{"formula": "AlCr₄LiTe₈", "sg": "F4̄3m, No. 216", "xc": "r2SCAN+rVV10", "Al–Te nearest-neighbor distance [angstrom]": 2.65, "Li–Te nearest-neighbor distance [angstrom]": 2.68, "Cr–Te nearest-neighbor distance [angstrom]": 2.69}
{"formula": "GeTi₂", "sg": "I4/mmm, No. 139", "xc": "r²SCAN", "Ti–Ti nearest-neighbor distance [angstrom]": 2.61, "Ti–Ge nearest-neighbor distance [angstrom]": 2.63}
{"formula": "NiCoAs2S2", "sg": "P21", "xc": "r²SCAN", "As–S nearest-neighbor distance [angstrom]": 2.28, "Co–S nearest-neighbor distance [angstrom]": 2.29, "Ni–S nearest-neighbor distance [angstrom]": 2.34}
{"formula": "CoGa₃Ge₂La₃", "sg": "P6̄2m, No. 189", "xc": "r²SCAN", "Co–Ga nearest-neighbor distance [angstrom]": 2.68, "La–Co nearest-neighbor distance [angstrom]": 2.88, "Ga–Ge nearest-neighbor distance [angstrom]": 2.95}
{"formula": "In₁₅O₂₄Sn", "sg": "R3̄, No. 148", "xc": "r²SCAN", "Sn–O nearest-neighbor distance [angstrom]": 2.10, "In–O nearest-neighbor distance [angstrom]": 2.13}
{"formula": "Bi₂Pt₅", "sg": "C2/c, No. 15", "xc": "r²SCAN", "Pt–Pt nearest-neighbor distance [angstrom]": 2.69, "Pt–Bi nearest-neighbor distance [angstrom]": 2.73}
{"formula": "FKO₅Pa₂", "sg": "P4/mmm, No. 123", "xc": "r²SCAN", "Pa–O nearest-neighbor distance [angstrom]": 2.14, "Pa–F nearest-neighbor distance [angstrom]": 2.33, "K–O nearest-neighbor distance [angstrom]": 2.97}
{"formula": "AuPd₄Sb", "sg": "C2/m, No. 12", "xc": "r²SCAN", "Pd–Au nearest-neighbor distance [angstrom]": 2.80, "Pd–Sb nearest-neighbor distance [angstrom]": 2.80}
{"formula": "AsNb₃Se₃", "sg": "P6₃/m, No. 176", "xc": "r²SCAN", "Nb–Se nearest-neighbor distance [angstrom]": 2.59, "Nb–As nearest-neighbor distance [angstrom]": 2.65}
{"formula": "NbVW2", "sg": "F-43m", "xc": "r²SCAN", "Nb–V nearest-neighbor distance [angstrom]": 2.73, "Nb–W nearest-neighbor distance [angstrom]": 2.73, "V–W nearest-neighbor distance [angstrom]": 2.73}
{"formula": "As₄Cu₃Sr₂Zn", "sg": "P4̄m2, No. 115", "xc": "r²SCAN", "Cu–As nearest-neighbor distance [angstrom]": 2.46, "Zn–As nearest-neighbor distance [angstrom]": 2.58, "Sr–As nearest-neighbor distance [angstrom]": 3.29}
{"formula": "Mn₂PdTi₃", "sg": "P4/mmm, No. 123", "xc": "r²SCAN", "Ti–Mn nearest-neighbor distance [angstrom]": 2.51, "Ti–Pd nearest-neighbor distance [angstrom]": 2.74}
{"formula": "GeRh₂Sb", "sg": "Pmn2₁, No. 31", "xc": "r²SCAN", "Rh–Ge nearest-neighbor distance [angstrom]": 2.48, "Rh–Sb nearest-neighbor distance [angstrom]": 2.57}
{"formula": "Cu₃Si₂", "sg": "R3̄m, No. 166", "xc": "r²SCAN", "Cu–Si nearest-neighbor distance [angstrom]": 2.46}
{"formula": "Ag₂Cl₅V", "sg": "Imm2, No. 44", "xc": "r2SCAN+U+rVV10", "V–Cl nearest-neighbor distance [angstrom]": 2.29, "Ag–Cl nearest-neighbor distance [angstrom]": 2.64}
{"formula": "Y2AgP2O", "sg": "C2/m", "xc": "r²SCAN", "Y–O nearest-neighbor distance [angstrom]": 2.21, "P–P nearest-neighbor distance [angstrom]": 2.24, "Ag–P nearest-neighbor distance [angstrom]": 2.47}
{"formula": "K₃O", "sg": "C2/m, No. 12", "xc": "r2SCAN+rVV10", "K–O nearest-neighbor distance [angstrom]": 2.60}
{"formula": "Se₆SrY₄", "sg": "Cmcm, No. 63", "xc": "r2SCAN+rVV10", "Y–Se nearest-neighbor distance [angstrom]": 2.77, "Sr–Se nearest-neighbor distance [angstrom]": 3.03}
{"formula": "AsBrCaSr", "sg": "R3m, No. 160", "xc": "r2SCAN+rVV10", "Ca–As nearest-neighbor distance [angstrom]": 2.90, "Sr–As nearest-neighbor distance [angstrom]": 3.03, "Ca–Br nearest-neighbor distance [angstrom]": 3.26}
{"formula": "Ni₇Sc", "sg": "P6̄m2, No. 187", "xc": "r²SCAN", "Ni–Ni nearest-neighbor distance [angstrom]": 2.38, "Sc–Ni nearest-neighbor distance [angstrom]": 2.54}
{"formula": "C₂IKN₂", "sg": "C2/m, No. 12", "xc": "r2SCAN+rVV10", "C–N nearest-neighbor distance [angstrom]": 1.16, "C–I nearest-neighbor distance [angstrom]": 2.27, "K–N nearest-neighbor distance [angstrom]": 2.82}
{"formula": "Ca₂Zn", "sg": "I4/mcm, No. 140", "xc": "r²SCAN", "Ca–Zn nearest-neighbor distance [angstrom]": 3.22}
{"formula": "AmO₃Sc", "sg": "Pnma, No. 62", "xc": "r²SCAN", "Sc–O nearest-neighbor distance [angstrom]": 2.08, "Am–O nearest-neighbor distance [angstrom]": 2.31}
{"formula": "Mg₄Zn₃", "sg": "R3̄, No. 148", "xc": "r²SCAN", "Mg–Zn nearest-neighbor distance [angstrom]": 2.80, "Mg–Mg nearest-neighbor distance [angstrom]": 2.88}
{"formula": "Ir₄La₂NiP₃", "sg": "P4̄m2, No. 115", "xc": "r²SCAN", "Ir–P nearest-neighbor distance [angstrom]": 2.33, "Ni–Ir nearest-neighbor distance [angstrom]": 2.41, "La–Ir nearest-neighbor distance [angstrom]": 3.14}
{"formula": "KTl2SbCl6", "sg": "R3", "xc": "r2SCAN+rVV10", "Sb–Cl nearest-neighbor distance [angstrom]": 2.59, "K–Cl nearest-neighbor distance [angstrom]": 3.00, "Tl–Cl nearest-neighbor distance [angstrom]": 3.17}
{"formula": "Sc2Hf4In3N3", "sg": "C2/c", "xc": "r²SCAN", "Hf–N nearest-neighbor distance [angstrom]": 2.22, "Sc–N nearest-neighbor distance [angstrom]": 2.25, "Hf–In nearest-neighbor distance [angstrom]": 3.08}
{"formula": "LaBi2Cu2O4Se2", "sg": "I4/mmm", "xc": "r2SCAN+rVV10", "Bi–O nearest-neighbor distance [angstrom]": 2.24, "Cu–Se nearest-neighbor distance [angstrom]": 2.45, "La–O nearest-neighbor distance [angstrom]": 2.49}
{"formula": "Mo₆Nb₂Ti", "sg": "P1̄, No. 2", "xc": "r²SCAN", "Mo–Mo nearest-neighbor distance [angstrom]": 2.67, "Ti–Mo nearest-neighbor distance [angstrom]": 2.71, "Nb–Mo nearest-neighbor distance [angstrom]": 2.73}
{"formula": "CeErRb₂Se₄", "sg": "P2/m, No. 10", "xc": "r2SCAN+rVV10", "Er–Se nearest-neighbor distance [angstrom]": 2.86, "Ce–Se nearest-neighbor distance [angstrom]": 2.97, "Rb–Se nearest-neighbor distance [angstrom]": 3.38}
{"formula": "Ca8MgZn2", "sg": "C2/m", "xc": "r²SCAN", "Ca–Zn nearest-neighbor distance [angstrom]": 3.05, "Ca–Mg nearest-neighbor distance [angstrom]": 3.53}
{"formula": "C17H12BrN3O6", "sg": "P-1", "xc": "r2SCAN+rVV10", "C–H nearest-neighbor distance [angstrom]": 1.08, "O–N nearest-neighbor distance [angstrom]": 1.22, "C–C nearest-neighbor distance [angstrom]": 1.37, "C–Br nearest-neighbor distance [angstrom]": 1.91}